DFT results

rev-vdW-DF2 gives solid Cu(C10H12NO)2 (C10H12NO has SMILES CC(C)N=c1cccccc1[O-]) (molecular crystal, space group P41212, 4 formula units per primitive cell) (remark: this method missed its lab check on differences between like compounds; melting and decomposition are ignored; this method overstates metal-organics' vapor pressures, on average over tenfold; this functional's sublimation energies depend on the pseudopotentials) a log10 of the vapor pressure in Pa (25 °C) of -7.7, a log10 of the vapor pressure in Pa (150 °C) of -0.1, a log10 of the vapor pressure in Pa (200 °C) of 1.8, a log10 of the vapor pressure in Pa (250 °C) of 3.3 and a sublimation temperature at a vapor pressure of 1 Torr of 483 K.
r²SCAN+rVV10//rev-vdW-DF2 gives solid Fe(C8H10O4)(CO)3 (C8H10O4 has SMILES C=C(C(=C)C(=O)OC)C(=O)OC) (P21/c molecular crystal with 4 formula units in the primitive unit cell) (remark: the same calculation in rev-vdW-DF2 missed its lab check on differences between like compounds; melting and decomposition are ignored) a log10 of the vapor pressure in Pa (25 °C) of -3.1, a log10 of the vapor pressure in Pa (50 °C) of -1.5, a log10 of the vapor pressure in Pa (100 °C) of 1.0, a log10 of the vapor pressure in Pa (150 °C) of 2.9 and a sublimation temperature at a vapor pressure of 1 Torr of 400 K.
PBE0-D4//rev-vdW-DF2 gives solid-phase Fe(C₁₁H₁₆N)₂ (molecular P21212 phase with a 2-formula-unit primitive cell) (remark: the same calculation in rev-vdW-DF2 missed its lab check on differences between like compounds; melting and decomposition are ignored; this method overstates metal-organics' vapor pressures, on average over tenfold) a log10 of the vapor pressure in Pa (25 °C) of -1.7, a log10 of the vapor pressure in Pa (150 °C) of 3.8, a log10 of the vapor pressure in Pa (200 °C) of 5.1, a log10 of the vapor pressure in Pa (250 °C) of 6.2 and a sublimation temperature at a vapor pressure of 1 Torr of 376 K.
r²SCAN+rVV10//rev-vdW-DF2 predicts that solid In2(OtBu)6 (molecular crystal, space group P-1, 1 formula unit per primitive cell, an ordered model of a disordered crystal) (remark: the same calculation in rev-vdW-DF2 missed its lab check on differences between like compounds; melting and decomposition are ignored; a very soft mode may overstate the entropy and pressure) has a log10 of the vapor pressure in Pa (125 °C) of -0.2.
r²SCAN+rVV10//rev-vdW-DF2 predicts that solid Pd(C9H5F5NO)2 (C9H5F5NO has SMILES [O-]C(=Cc1ccccn1)C(F)(F)C(F)(F)F) (P21/c molecular crystal with 2 formula units in the primitive unit cell) (remark: the same calculation in rev-vdW-DF2 missed its lab check on differences between like compounds; melting and decomposition are ignored) has a log10 of the vapor pressure in Pa (25 °C) of -11.5, a log10 of the vapor pressure in Pa (150 °C) of -2.6, a log10 of the vapor pressure in Pa (200 °C) of -0.3, a log10 of the vapor pressure in Pa (250 °C) of 1.5 and a sublimation temperature at a vapor pressure of 1 Torr of 545 K.
rev-vdW-DF2 predicts that solid Ca(C14H23)2(thf) (C14H23 has SMILES CC(C)c1cc(C(C)C)c(C(C)C)[cH-]1) (molecular solid, space group: C2/c, formula units per primitive cell: 2, packing: hypothetical, from the Sr analog) (remark: this method missed its lab check on differences between like compounds; melting and decomposition are ignored; this method overstates metal-organics' vapor pressures, on average over tenfold; this functional's sublimation energies depend on the pseudopotentials) has a log10 of the vapor pressure in Pa (25 °C) of -11.0, a log10 of the vapor pressure in Pa (200 °C) of 0.1, a log10 of the vapor pressure in Pa (250 °C) of 1.8, a log10 of the vapor pressure in Pa (300 °C) of 3.3 and a sublimation temperature at a vapor pressure of 1 Torr of 533 K.
rev-vdW-DF2 predicts that solid In2(C5H9O2)2(C4H9)4 (C5H9O2 has SMILES [O-]CC1CCCO1, C4H9 has SMILES [CH2-]C(C)C) (molecular lattice, sp. gr. P-1, primitive-cell Z = 1, hypothetical packing borrowed from the Al congener) (remark: this method missed its lab check on differences between like compounds; melting and decomposition are ignored; this method overstates metal-organics' vapor pressures, on average over tenfold; this functional's sublimation energies depend on the pseudopotentials) has a log10 of the vapor pressure in Pa (25 °C) of -8.8, a log10 of the vapor pressure in Pa (150 °C) of -0.2, a log10 of the vapor pressure in Pa (200 °C) of 1.9, a log10 of the vapor pressure in Pa (250 °C) of 3.7 and a sublimation temperature at a vapor pressure of 1 Torr of 478 K.
rev-vdW-DF2 predicts that crystalline Al(hfac)3 (molecular solid, space group: P21/c, formula units per primitive cell: 4, packing: hypothetical, from the Cr analog) (remark: this method missed its lab check on differences between like compounds; melting and decomposition are ignored; this method overstates metal-organics' vapor pressures, on average over tenfold; a very soft mode may overstate the entropy and pressure; this functional's sublimation energies depend on the pseudopotentials) has a log10 of the vapor pressure in Pa (-25 °C) of -2.2 and a log10 of the vapor pressure in Pa (25 °C) of 1.9.
rev-vdW-DF2 predicts that solid Ni(C12H28NP2SeTe)2 (C12H28NP2SeTe has SMILES CC(C)P(=[Se])(N=P([Te-])(C(C)C)C(C)C)C(C)C) (molecular crystal, space group P-1, 1 formula unit per primitive cell) (remark: this method missed its lab check on differences between like compounds; melting and decomposition are ignored; this method overstates metal-organics' vapor pressures, on average over tenfold; a very soft mode may overstate the entropy and pressure; this functional's sublimation energies depend on the pseudopotentials) has a log10 of the vapor pressure in Pa (300 °C) of 0.2 and a log10 of the vapor pressure in Pa (350 °C) of 1.8.
PBE0-D4//rev-vdW-DF2 gives solid Al2(NMe2)4(Me)2 (hypothetical P21/c molecular crystal with the packing of its Ga counterpart, primitive cell with Z = 4, disorder represented by an ordered model) (remark: the same calculation in rev-vdW-DF2 missed its lab check on differences between like compounds; melting and decomposition are ignored; this method overstates metal-organics' vapor pressures, on average over tenfold) a log10 of the vapor pressure in Pa (25 °C) of 1.2, a log10 of the vapor pressure in Pa (50 °C) of 2.3, a log10 of the vapor pressure in Pa (100 °C) of 4.2, a log10 of the vapor pressure in Pa (150 °C) of 5.6 and a sublimation temperature at a vapor pressure of 1 Torr of 319 K.
r²SCAN+rVV10//rev-vdW-DF2 gives solid Cu2(iPr-amd)2 (C2/c molecular crystal with 4 formula units in the primitive unit cell) (remark: the same calculation in rev-vdW-DF2 missed its lab check on differences between like compounds; melting and decomposition are ignored; a very soft mode may overstate the entropy and pressure) a log10 of the vapor pressure in Pa (150 °C) of -0.4.
r²SCAN+rVV10//rev-vdW-DF2 predicts that solid Mo(C5H8N2)(CO)5 (C5H8N2 has SMILES Cn1[c-][n+](C)cc1) (molecular crystal, space group Cc, 4 formula units per primitive cell, hypothetical packing copied from the Cr analogue) (remark: the same calculation in rev-vdW-DF2 missed its lab check on differences between like compounds; melting and decomposition are ignored) has a log10 of the vapor pressure in Pa (25 °C) of -2.4, a log10 of the vapor pressure in Pa (75 °C) of 0.5, a log10 of the vapor pressure in Pa (125 °C) of 2.6 and a sublimation temperature at a vapor pressure of 1 Torr of 385 K.